DFT results

When tetragonal Mn2NiPd (P4/nmm) is calculated with r²SCAN (remark: not the ground state; doubtful: it relaxed to a cell whose proportions differ from the given one's by over 8%; without LO-TO splitting), the ω_max(Γ) is 252 1/cm.
We ran SevenNet-0 (machine-learned potential) on tetragonal Pt5AgSe (P4/mmm) (remark: without LO-TO splitting) and found that its ω_max(Γ) is 161 1/cm.
When trigonal Cd5MgS5Te (P3m1) is calculated with MACE-MPA-0 (machine-learned potential) (remark: without LO-TO splitting), the ω_max(Γ) is 320 1/cm.
We ran EAM (force field) on trigonal WMo4Ni (P3m1) (remark: without LO-TO splitting) and found that its ω_max(Γ) is 216 1/cm.
We ran SG4 on orthorhombic Cs2AuP (Cmcm) (remark: without LO-TO splitting) and found that its ω_max(Γ) is 303 1/cm.
We ran GGA-PBEsol on TiNbPb2As2 (P4mm) (remark: without LO-TO splitting) and found that its ω_max(Γ) is 262 1/cm.
We ran SevenNet-l3i5 (machine-learned potential) on orthorhombic Fe2MnNiGe8 (Immm) (remark: without LO-TO splitting) and found that its ω_max(Γ) is 322 1/cm.
When tetragonal CsNaZn2P2 (P4mm) is calculated with GGA-PBEsol (remark: without LO-TO splitting), the ω_max(Γ) is 298 1/cm.